Calculated properties

When Bi(Sn) in HfSnO4 (No. 65) (under +1.6% of biaxial strain in the (100) plane ({110} on the underlying tetragonal axes), 1 in 4) is calculated with r2SCAN (remark: doubtful: it includes the strain energy of another functional's geometry), the substitution energy is 2.7 eV.
When Si(Al) in 2H delafossite AgAlO2 (1 in 8) is calculated with MACE-MPA-0 (machine-learned potential), the substitution energy is 1.1 eV.
When Ga(Si) (next to 1 Nb, 9 Si, 1 Ta and 3 W) in TaNbWSi6 (No. 3) (1 in 24) is calculated with MACE-MPA-0 (machine-learned potential), the substitution energy is 0.7 eV.
We ran MACE-MPA-0 (machine-learned potential) on O(N) in 3C-AlN (1 in 27) and found that its substitution energy is -2.1 eV.
We ran PET-OMAD-S (machine-learned potential) on P(S) (site 7 of 7) in W2Mo2S7Te (No. 1) (1 in 14) (remark: doubtful: it includes the strain energy of another functional's geometry) and found that its substitution energy is 1.2 eV.
When Sb(Mo) in ordered W0.5Mo0.5Se2 (No. 2) (1 in 4) is calculated with MACE-MPA-0+D3(BJ) (machine-learned potential), the substitution energy is 3.6 eV.
When Br(Te) in InBTeF4 (No. 216) (1 in 4) is calculated with PBE, the substitution energy is -1.4 eV.
When Sb(S) in a sheet of ordered GeSe0.75S0.25 (1 in 4) is calculated with revPBE (remark: doubtful: it includes the strain energy of another functional's geometry), the substitution energy is 1.5 eV.
We ran BLYP+D3 on Ge(Ga) (site 1 of 2) in In3Ga2AlN6 (No. 8) (1 in 6) (remark: doubtful: it includes the strain energy of another functional's geometry) and found that its substitution energy is 1.6 eV.
When Ti(Y) in LaYAl2O6 (No. 155) (1 in 4) is calculated with MACE-MPA-0 (machine-learned potential), the substitution energy is 3.6 eV.
We ran PET-OMat-S (machine-learned potential) on Sb(Si) in SrAlSi (No. 187) (1 in 8) and found that its substitution energy is 0.1 eV.
We ran r²SCAN+rVV10 on Sb(Cd) in beta-CdH2O2 (1 in 9) and found that its substitution energy is 2.2 eV.
When Sb(Hf) in Hf2Sn2S7Te (No. 8) (1 in 4) is calculated with PET-MAD-S 1.6 (machine-learned potential), the substitution energy is 4.5 eV.
When Cd(As) in K2As2SnS6 (No. 147) (1 in 6) is calculated with PW91 (remark: doubtful: it includes the strain energy of another functional's geometry), the substitution energy is 1.2 eV.
When Sb(Si) (site 1 of 5) in GeSi5C5Sn (No. 156) (1 in 15) is calculated with PET-OMat-S (machine-learned potential), the substitution energy is 3.4 eV.
We ran MACE-MPA-0+D3(BJ) (machine-learned potential) on Pb(Ga) in K2NaGaAs2 (No. 15) (1 in 4) and found that its substitution energy is 1.1 eV.
We ran PBE+D3 on N(O) (site 3 of 3) in ordered Ge0.25Sn0.75O2 (No. 71) (1 in 16) (remark: doubtful: it includes the strain energy of another functional's geometry) and found that its substitution energy is 4.1 eV.
We ran MACE-MPA-0 (machine-learned potential) on Mo substituting for Nb in A15 Nb3Ge (Pm-3n) (1 in 24) and found that its substitution energy is 0.0 eV.
We ran SevenNet-0 (machine-learned potential) on Cr(Ge) in GeSe2 (No. 164) (1 in 9) (remark: doubtful: it includes the strain energy of another functional's geometry) and found that its substitution energy is -0.6 eV.
We ran PBEsol on Au substituting for Zn (site 4 of 5) in Zn5S4Se (Cm) (1 in 15) and found that its substitution energy is 2.6 eV.
When Sb substituting for Si in MoSiAs (P4/nmm) (1 in 8) is calculated with PBE, the substitution energy is 2.4 eV.
When Fe(Ni) in fluorite-type NiSi2 (1 in 16) is calculated with PBEsol (remark: doubtful), the substitution energy is -0.8 eV.
We ran r2SCAN on Pb(In) in a sheet of ordered In0.5Ga0.5Se (1 in 8) and found that its substitution energy is 1.4 eV.
When Ti(Hf) in C15 HfMo2 (1 in 8) is calculated with PET-OMat-S (machine-learned potential), the substitution energy is 0.5 eV.
When As substituting for Si (next to 1 Nb, 5 Pt and 2 Si) in NbPt2Si3 (Pmc21) (1 in 12) is calculated with PBEsol, the substitution energy is 0.6 eV.
When La(Y) in CsCl-type MgY (1 in 16) is calculated with LDA (remark: doubtful: it includes the strain energy of another functional's geometry), the substitution energy is 0.0 eV.
When Zn(Ag) (site 1 of 2) in orthorhombic Ag3Sn (1 in 24) is calculated with PET-OMat-S (machine-learned potential), the substitution energy is 0.1 eV.
We ran PBE on F substituting for N in HfN (P63/mmc) (under -3% of biaxial strain in the (0001) plane, 1 in 18) and found that its substitution energy is 0.9 eV.
We ran PBEsol on Mn(Sc) in ScCd3 (No. 194) (1 in 6) and found that its substitution energy is 2.0 eV.
When Sb(Se) in Sn3SeTe2 (No. 164) (under -0.75% of biaxial strain in the (0001) plane ({111} on the underlying cubic axes), 1 in 4) is calculated with PET-OMat-S (machine-learned potential), the substitution energy is 1.0 eV.
When a vanadium atom occupying a silicon lattice site in willemite-II Si3N4 (No. 220) (1 in 12) is calculated with SCAN (remark: doubtful: it includes the strain energy of another functional's geometry), the substitution energy is 1.6 eV.
We ran revPBE+D3(BJ) on Cd(In) (next to 3 As and 1 Sb) in In2Ga2As3Sb (No. 6) (1 in 8) (remark: doubtful: it includes the strain energy of another functional's geometry) and found that its substitution energy is 0.5 eV.